Calculated properties

formula & case & method & remark & isotropic ²⁷Al hyperfine coupling a [MHz] & axial ²⁷Al hyperfine coupling b (A∥ = a + 2b) [MHz] \\
\hline
AlN & (Ge_Al + Zn_Al) complex, charge +1, spin 1/2, about C1 symmetry, nucleus: Al with 4 N at 1.87 to 1.90 Å, 1.9 Å from the atom with the most spin, the higher in isotropic coupling's size of 2 such & r²SCAN on HSE06 geometries & the isotropic part lacks core polarization & -21.6 & 0.68 \\
sapphire (Al2O3) & Co_Al defect, charge -1, spin 3/2, about C3 symmetry, nucleus: Al with 6 O at 1.81 to 1.99 Å, 3.18 Å from the atom with the most spin, mean of 3 alike & DD-PBE0 on HSE06 geometries & the isotropic part lacks core polarization & -0.20 & 0.59 \\